hexagonal TaB2 (No. 191), V_B–F complex, F at a site neighboring 1 B / RPBE on rescaled r²SCAN geometries (remark: not checked against measurements; the real crystal is probably full of vacancies, unlike this ideal one) / binding energy Eb between the vacancy and the F interstitial (zero-point vibrations omitted, positive if binding is favourable): 1.78 eV / F–vacancy binding energy (relative to interstitial F, positive for attraction, with r2SCAN ZPE correction): 1.78 eV
Si3Ge (P-4m2) with Tl on 4.17% of the Si sites (1.5×10²¹ cm⁻³), ordered alloy, periodic array of neutral dopants, site beside 2 Si and 2 Ge, at the undoped r2SCAN lattice, site symmetry mm2, no spin-orbit coupling / r²SCAN (remark: not checked against measurements; another form is close in energy, and other methods may prefer it; the band is ill-defined at some k-points) / spectral weight of the unfolded band at the Fermi surface: 63 % / Tl band character at EF: 12 % / percentage contribution of the replaced atom to the undoped band at the Fermi level: 2.8 %
reaction Al(N(CH3)2)(EtCp)* → Al(N(CH3)2)* + (EtCp)* on Al-terminated NiAl(100) / rev-vdW-DF2 (remark: this method missed its lab check; an adsorbate's ring lies on the surface, and has nearly left its metal; the barrier may be far too high, as the top wasn't joined to the reactant; no saddle, as the path falls straight to the products) / barrier along the proposed path, relative to the adsorbed reactant: 0.80 eV
cubic BN (No. 216), substitutional Si on the B site, total magnetic moment 0 μB for q = +1 and 1 μB for q = 0 / DD-r²SCAN (remark: one charge is never the lowest (negative U); from an extrapolated curve; such barriers missed their lab check, and real ones can be far lower) / classical barrier for electron capture at charge state +1 (configuration-coordinate diagram): 0.04 eV / Marcus barrier for electron capture in charge state +1: 0.07 eV
wurtzite AlN, complex of substitutional Si on the Al site and substitutional Ti on the Al site, charge +1, spin 1/2, about C1 symmetry, nucleus: N with 3 Al at 1.87 to 1.88 Å and 1 Ti at 2.06 Å, 2.06 Å from the atom with the most spin / HSE06 / a_iso(¹⁴N): -2.97 MHz / nitrogen-14 anisotropic hyperfine parameter (A∥ − a)/2: 1.26 MHz / CQ(¹⁴N): 0.42 MHz / EFG asymmetry parameter η: 0.24 / net spin within the atom's Voronoi cell: 0.026 electrons / net s-electron spin within the atom's projector augmented-wave sphere: -0.001 electrons
monoclinic InGaZnO4 (No. 10), O vacancy defect, Ga and Zn ordered in rows, charge +1, spin 1/2, on the O site with 3 In and 1 Zn at a mean 2.12 Å, about Cs symmetry, nucleus: O with 1 Zn at 2.03 Å and 3 In at 2.13 to 2.19 Å, 3.94 Å from the atom with the most spin / r²SCAN on HSE06 geometries (remark: this charge is never the stable one) / ¹⁷O NQCC: 1.54 MHz / net spin within the atom's Voronoi cell: 0.066 electrons
orthorhombic NiSi (No. 62), interstitial Ni / r²SCAN (remark: not checked against measurements; the path runs obliquely to this direction) / migration volume for diffusion along [100]: 0.2 Å3 / Vineyard prefactor for migration along a: 52 THz / imaginary mode frequency at the transition state (absolute value), hop along a: 2.8 THz
NiSi2 (Fm-3m), Au migration by the vacancy mechanism, on Si's site, paired with a vacancy of Si / optB86b-vdW on r²SCAN geometries (remark: not checked against measurements) / solute–vacancy binding energy (positive = attractive): -0.26 eV
bare CoSi2(111), ending in a Si-Co-Si trilayer, surface Co atom (bonded to 7 Si, and to Cl and Mo of the adsorbate; 0.4 Å below the adsorbate-free surface's top heavy atom) beside reacted MoOCl4 (split into Cl2MoO (on Co and Si), Cl (on Si) and Cl (on Co and Si)), coverage 0.91 per nm² / r²SCAN ΔSCF on r²SCAN+rVV10 geometries (remark: its lab check passed, but had no case like this; other products may be lower) / cobalt 2p3/2 core-electron binding energy shift (ΔCEBE) from the same level in the substrate: -0.09 eV / Co 2p3/2 core-level shift excluding final-state screening, relative to the same line of the substrate: 0.17 eV / Co 2p3/2 XPS shift due to final-state effects, measured from the substrate's own peak: -0.26 eV
bixbyite In2O3, interstitial Si atom, defect charge +4, conc. 1E20 cm-3, temp. 300 K, relaxation-time approx., w/o free-carrier scattering / HSE06 (partly with r²SCAN force constants) + T-matrix and Boltzmann transport (remark: the same calculation in r2SCAN missed its lab check on dopants that give free carriers; the defect's scattering is probably a little low) / 50% accumulation frequency of the lattice thermal conductivity: 1.2 THz / phonon MFP at 50% thermal conductivity accumulation: 160 nm
amorphous mixed oxide of indium, gallium and zinc in the atomic proportions 2:3:1, O atom (bonded to 1 In and 2 Ga; 3.07 Å from the defect) at interstitial H (charge +1; as a hydroxyl; nearest metals Ga at 2.5 Å, In at 2.7 Å, In at 2.9 Å, Zn at 3.1 Å and Ga at 3.1 Å) / HSE06 on r²SCAN geometries (remark: such values missed their lab check; a learned potential made the glass) / ¹⁷O quadrupolar coupling constant C_Q: 6.41 MHz
Si–Si bond scission by OH⁻ in water for the silicon model cluster Si(SiH3)(OH)2–SiH3, 4 extra explicit H2O, [etchant] = 1 M, associative pathway / DLPNO-CCSD(T)/CBS//B3LYP-D4 plus ωB97M-V/SMD solvation (remark: this method missed its lab check) / ΔG‡ at 25 °C (maximum rise in G from the reactants or any prior minimum): 60.7 kJ mol⁻¹ / log10 of the per-bond transition state theory rate in s⁻¹ at 25 °C in 1 M etchant: 2.2
acidic H3O⁺-promoted hydrolysis of GeH(OH)2-GeH3 in water breaking the Ge-Ge bond (cluster model of Ge), 3 added explicit waters, c(etchant) = 1 mol/L, associative path instead of the lowest path located / r²SCAN-D4/SMD//B3LYP-D4 (remark: this method missed its lab check; probably too high, as the hydronium must stay beside the bond; ωB97M-V's barriers for Ge and SiGe are far above those from measured etch rates) / ΔG‡ at 25 °C (maximum rise in G from the reactants or any prior minimum): 181.5 kJ mol⁻¹
hydroxylated α-cristobalite SiO2(101) (single silanols, 4.9 OH/nm²), reaction Zn-O-H* + InMe3 → Zn-O-InMe2* + CH4 (next cycle's ligand exchange; following O-H* + ZnMe2 → O-ZnMe* + CH4 and then O-ZnMe* + H2O → O-Zn(OH)* + CH4; the grafted Zn is bonded to one O and one OH of the surface), 1.63 nm² surface cell / transition-state theory on r²SCAN+rVV10 (remark: this method missed its lab check on barriers; a lower path may exist) / log10 of the rate constant (s⁻¹) for reaction from the adsorbed state at 400 °C: 6.8
cubic Rh (No. 225), decohesion at a (111) layer of interstitial boron atoms, 4.0 B atoms/nm² (1 per 4 primitive surface cells), charge-neutral supercell, cleaved between atomic layers 2.19 Å apart, B on the relaxed cleavage surface / r²SCAN (remark: r2SCAN probably overstates the clean faces' magnetism) / WF (of the face with B): 5.48 eV
ferroelectric Pca2_1 Hf0.5Zr0.5O2(001) film sandwiched between Ta-terminated TaN(111) electrodes under short-circuit conditions, 8 cation planes thick, ordered alloy, rock-salt TaN strained to fit the film, abrupt single-domain model, polarization counted from cubic fluorite, with 1/2 H added for each outermost cation at its top interface, polarized away from the top interface, at the interface that the polarization points toward / r²SCAN+rVV10 (remark: not checked against measurements) / N_contacts/A for O(film)–Ta(electrode): 10.1 per nm² / shortest contact distance between film O and electrode Ta atoms: 2.00 Å / average O(film)–Ta(electrode) contact distance: 2.13 Å / N_contacts/A for Zr(film)–Ta(electrode): 15.1 per nm² / shortest contact distance between film Zr and electrode Ta atoms: 2.89 Å / average Zr(film)–Ta(electrode) contact distance: 3.31 Å
hydroxylated m-ZrO2(-111) slab with 4.5 bridge-bonded OH per nm² of surface, N atom (bonded to 3 F, and to Zr of the surface) of intact adsorbed NF3, adsorbed at a surface density of 0.75 × 10¹⁴ per cm² / r²SCAN on r²SCAN+rVV10 geometries (remark: at best metastable, as a reacted form is lower) / net Bader charge of the nitrogen atom in the ground state: 0.86 e
the aqueous cleavage of the Si-O bond of Si(NHSiH3)2(OH)-OSiH3 (a cluster model of silicon oxynitride) by acid hydrolysis with H3O⁺, 3 further explicit waters, etchant at 1 mol/L, an alternative to the lowest path found, associative path / ωB97M-V/SMD//B3LYP-D4 (remark: this method missed its lab check; rough, as a constrained structure stands in for a saddle) / ΔG‡ at 25 °C (maximum rise in G from the reactants or any prior minimum): 65.8 kJ mol⁻¹
a single Zr adatom on Ag(100) / transition-state theory on PBEsol with r²SCAN+rVV10's prefactor (remark: the same calculation in r2SCAN+rVV10 missed its lab check on barriers) / Γ_hop per path in the easiest direction at 25 °C: 2.5 s⁻¹ / Γ_hop per path in the easiest direction at 100 °C: 680 s⁻¹ / Γ_hop per path in the easiest direction at 250 °C: 400000 s⁻¹ / Γ_hop per path in the easiest direction at 400 °C: 1.4e+07 s⁻¹
amorphous In-Zn oxide (In:Zn = 1:5), O atom (bonded to 2 In and 2 Zn at 1.98 to 2.23 Å), defect-free, quenched sample 3 / LAK on r²SCAN geometries (remark: such values missed their lab check; a learned potential made the glass) / ¹⁷O quadrupolar coupling constant C_Q: 2.30 MHz
Ga2O3 (amorphous), Ga atom (bonded to 4 O; 3.71 Å from the defect) at an O vacancy (charge +2; the missing O was bonded to 3 Ga; nearest metals Ga at 2.4 Å, Ga at 2.5 Å, Ga at 2.7 Å, Ga at 3.1 Å and Ga at 3.7 Å) / LAK on r²SCAN geometries (remark: such values missed their lab check; a learned potential made the glass; includes a lasting rearrangement of the glass) / C_Q(⁷¹Ga): -23.4 MHz
monoclinic Al7BN8 (No. 8), substitutional P on the N site, ordered alloy, 2a site coordinated by 1 B and 3 Al at an average distance of 1.83 Å / HSE06 (remark: an unsure finite-size correction; the host's gap may be too narrow) / charge-state transition level (+6/+4) referenced to the VBM: 0.87 eV / charge-state transition level (+6/+4) under the CBM: 4.18 eV
NbCl5 adsorbed on Si-terminated NbSi2(10-12) precovered with 7.8 Cl per nm², 1.53 nm² cell / r²SCAN+rVV10//rev-vdW-DF2 (remark: the same calculation in rev-vdW-DF2 missed its lab check on clean surfaces; the surface itself rearranges; it may split as it lands; the layer has a lower arrangement that the search missed; the clean surface was searched harder than the layer; it binds differently on the clean surface) / adsorption energy relative to that on the clean surface (positive = destabilized): 2.18 eV
Ru (P63/mmc), ordered alloy with Cr on 1 of 16 Ru sites, neutral Ru15Cr cell of symmetry P-6m2, in tension along [0001], other stresses relaxed / r²SCAN / strain energy at 15% tensile strain: 328.3 meV/atom
added chlorine atom in amorphous Ta50Si20N30, in one cell, at the most stable site, with nearby atoms Ta 2.48, Ta 2.48, Ta 2.55, N 2.75, N 2.78, N 2.81, Ta 2.89, Ta 3.04 Å away, without zero-point energy / PBEsol on rescaled r²SCAN geometries (remark: not checked against measurements; a site's energy may be too low, if the glass itself settled; a most stable site has a host atom moved to another place, and a lower one may have been missed; a learned potential made the glass) / energy change per atom on dissolving from Cl2 gas into the most stable site: -0.13 eV
surface reaction cyclo[CH2CH2CH2CHCH](ads) → cyclo[CH2CH2CHCHCH](ads) + H(ads) on RuAl(110) with mixed Al/Ru termination / harmonic transition-state theory on optB88-vdW//rev-vdW-DF2 (remark: the same calculation in rev-vdW-DF2 missed its lab check on barriers) / base-10 logarithm of the forward reaction rate constant in s⁻¹ at 200 °C: 10.0 / base-10 logarithm of the forward reaction rate constant in s⁻¹ at 300 °C: 10.6 / base-10 logarithm of the forward reaction rate constant in s⁻¹ at 400 °C: 11.0 / log10 of the reverse reaction rate per site in s⁻¹ at unit coverages and 300 °C: 8.0 / log10 of the reactive uptake coefficient per gas-surface collision at T = 300 °C: 0.0
clean β-Si3N4(0001) surface, C atom (bonded to 3 H and Al, and to Si of the surface) of intact adsorbed AlMe2(OiPr), adsorbed at a surface density of 0.67 × 10¹⁴ per cm² / r²SCAN ΔSCF on r²SCAN+rVV10 geometries (remark: not checked against measurements; the surface is metastable, as it has a lower form; at best metastable, as a reacted form is lower) / C 1s binding energy shift relative to C bonded to 3 H and Al in gas-phase AlMe2(OiPr): 1.62 eV / initial-state part of the C 1s shift (relative to C bonded to 3 H and Al in gaseous AlMe2(OiPr)): 3.02 eV / final-state (screening) part of the C 1s shift relative to C bonded to 3 H and Al in gaseous AlMe2(OiPr): -1.40 eV
gaseous ScCl3(thf), name: trichloro(tetrahydrofuran)scandium / ωB97X-D3(BJ) / maximum Cl–Sc–O valence angle: 103 deg
(CH3)3CNH2* dissociation to (CH3)3CNH* and H* on the PhEt-covered Mo(110) surface (1.7 PhEt/nm²), 1.75 nm² cell, PhEt: ethylbenzene / optB88-vdW//rev-vdW-DF2 (remark: the same calculation in rev-vdW-DF2 missed its lab check on clean surfaces' barriers; the barrier may be too high, as the path starts above the reactants' lowest state; the layer rearranges into a higher form than its reference, and a lower one may exist; the search may have missed a lower arrangement of the layer; any barrier to entering the layer is left out) / apparent activation barrier, referenced to the gas-phase reactant: -0.26 eV
amorphous In-Zn oxide (In:Zn = 2:1), O atom (bonded to 2 In and 2 Zn; 3.06 Å from the defect) at an O vacancy holding one H (charge -1; as H on metal; the missing O was bonded to 2 In and 1 Zn; nearest metals In at 1.4 Å, In at 2.0 Å, Zn at 3.1 Å, Zn at 3.2 Å and In at 3.7 Å) / HSE06 on r²SCAN geometries (remark: such values missed their lab check; a learned potential made the glass; metals trap two of the electrons, and in HSE06 such forms are almost never as stable as charge +1; includes a lasting rearrangement of the glass) / ¹⁷O quadrupolar coupling constant C_Q: -3.27 MHz
(2×1)-reconstructed Si0.5Ge0.5(100) surface with each dimer atom terminated by one chlorine atom, etch step (*Si)GeCl3 + *Si-Cl → *Si-*Si + GeCl4(g), where the two that stay were already bonded before the step (GeCl4 leaving, with a neighbour's Cl; once the site has reacted with 2 HCl), reacting Ge initially has nearest neighbors Cl at 2.15, 2.16 and 2.16 Å and Si at 2.45 Å and loses its bond to the one at 2.45 Å, 1.22 nm² cell / HSE06-D3(BJ)//r²SCAN+rVV10 with a ωB97M-V cluster correction (remark: r2SCAN+rVV10 missed its lab check on desorption; includes the strain of a crowded layer; may include the relief of strain in an etched pit; one random arrangement of the alloy) / ΔE_rxn (to separated products): 1.86 eV / E_des of the gaseous product: 0.49 eV
a free-standing (010) film of 6 cation layers cut from brookite (Pbca) TiO2, indexed on a 9.2 × 5.4 × 5.1 Å cell, with 2 H2O taken up on each face per 47 Å² cell / one-shot HSE06 on r²SCAN+rVV10 orbitals and geometries (remark: this method missed its lab check; sensitive to the arrangement of H; the k-mesh can miss a band edge) / E_vac − E_VBM(bulk) averaged over both surfaces: 7.80 eV